HfO2 (Pca21), Zr on Hf's site next to a vacancy of O, charge -1, spin 1/2, on the O site with 4 Hf at a mean 2.18 Å, about C1 symmetry, nucleus: O with 3 Hf at 2.02 to 2.17 Å, 5.48 Å from the atom with the most spin by r²SCAN on HSE06 geometries (remark: the electron may be partly the host's own; in a test radical the isotropic part was over 25% off the all-electron value) => isotropic ¹⁷O hyperfine coupling a -7.51 MHz, axial ¹⁷O hyperfine coupling b (A∥ = a + 2b) -0.95 MHz